1. Cu$_{2}$FeAlO$_{5}$ (P$\bar{1}$): r²SCAN+U average volume per atom 10.2 A^3/atom
2. CoPd5Ge2Si (Amm2): r²SCAN shear modulus G 48 GPa, Young's modulus 131 GPa
3. Cs$_{2}$LaF$_{5}$(100) surface (Pnma): r²SCAN E$_{surf}$ 0.27 J/m2
4. CrTc$_{2}$O$_{2}$F$_{7}$(011) surface (C2/c): r²SCAN+U E$_{surf}$ 1.03 J/m2
5. Ta3Co5B2 (P4/mbm): r²SCAN shear modulus G 140 GPa, Young's modulus 355 GPa
6. MnRhIr (P4/mmm): r²SCAN net spin moment 0.00 μ_B/atom
7. Ta10Ag10Zn17Ge4 (P4/m): r²SCAN crystallographic density D$_{x}$ 10.99 g/cc, atomization energy per atom 3.74 eV/atom, N(E$_{F}$) 0.304 per eV per atom
8. Cu$_{2}$HgBeO$_{5}$ (P$\bar{4}$m2): r²SCAN+rVV10 net spin moment 0.00 μ_B/atom
9. ZnMoN$_{2}$ (P6$_{3}$/mmc): r²SCAN enthalpy of formation -0.42 eV/atom
10. Ni3Fe5AlCr3O15N (Cm): r²SCAN enthalpy of formation -1.84 eV/atom
11. Tl$_{2}$Hg$_{2}$Cd$_{4}$Te$_{7}$ (Cm): an optimally tuned hybrid (PBE-based) tuned short-range Hartree–Fock exchange fraction 27.7 %, spread of the Wannier function used for tuning 4.26 Å²
12. Ti$_{2}$NbMo (F$\bar{4}$3m): r²SCAN crystallographic density D$_{x}$ 7.00 g/cc, atomization energy per atom 5.39 eV/atom, N(E$_{F}$) 1.017 per eV per atom
13. Mg2Al4ZrSiN8 (P1): r²SCAN calculated minimum direct band gap 3.92 eV
14. Ag$_{4}$Se (P2$_{1}$/m): r²SCAN+rVV10 net spin moment 0.00 μ_B/atom
15. Cu2SnPS4F (P21): r²SCAN+rVV10 calculated band gap 1.55 eV
16. monoclinic MnWO3(SeO4) (No. 14): HSE06+D3 calculated band gap 2.16 eV